First-principles data

* BaCa2I6 (P-31m): TASK computed E_g,dir^TASK − E_g,fund^TASK 0.04 eV
* double perovskite Ca2ScNbO6: TASK computed E_g,dir^TASK − E_g,fund^TASK 0.00 eV
* orthorhombic Sr2ScGaO5: TASK computed E_g,dir^TASK − E_g,fund^TASK 0.00 eV
* 2H delafossite copper aluminum oxide: TASK computed E_g,dir^TASK − E_g,fund^TASK 0.57 eV
* MgGa2O4 (P4122): TASK computed E_g,dir^TASK − E_g,fund^TASK 0.14 eV
* monoclinic Ca2Sn3O8 (C2/m, #12): TASK computed E_g,dir^TASK − E_g,fund^TASK 0.27 eV
* tetragonal zinc orthotitanate (Zn2TiO4) (P4_322, #95): TASK computed E_g,dir^TASK − E_g,fund^TASK 0.00 eV
* monoclinic Ca2InTaO6 (P2_1/c, #14): TASK computed E_g,dir^TASK − E_g,fund^TASK 0.19 eV
* orthorhombic TiSnO4 (Cmmm, #65): TASK computed E_g,dir^TASK − E_g,fund^TASK 0.00 eV
* tetragonal CaB2C2 (I4/mcm, #140): TASK computed E_g,dir^TASK − E_g,fund^TASK 0.16 eV
* rhombohedral MgScAlO4 (R3m, #160): TASK computed E_g,dir^TASK − E_g,fund^TASK 0.28 eV
* rhombohedral KMgAsO4 (R-3, #148): TASK computed E_g,dir^TASK − E_g,fund^TASK 0.00 eV
* orthorhombic Cu2MgSiSe4 (Pmn2_1, #31): TASK computed E_g,dir^TASK − E_g,fund^TASK 0.00 eV
* alpha-quartz silica (P3_221, #154): TASK computed E_g,dir^TASK − E_g,fund^TASK 0.27 eV
* orthorhombic nitrosyl fluoride (NOF) (P2_12_12_1, #19): TASK computed E_g,dir^TASK − E_g,fund^TASK 0.21 eV
* rhombohedral ordered In1.5Al0.5O3 (R-3, #148): TASK computed E_g,dir^TASK − E_g,fund^TASK 0.15 eV
* MgZn2Se3 (Cc): TASK computed E_g,dir^TASK − E_g,fund^TASK 0.00 eV
* K2NiF4-type dicalcium silicate (I4/mmm, #139): TASK computed E_g,dir^TASK − E_g,fund^TASK 0.81 eV
* ZnBeGe2N4 (Pc): TASK computed E_g,dir^TASK − E_g,fund^TASK 0.00 eV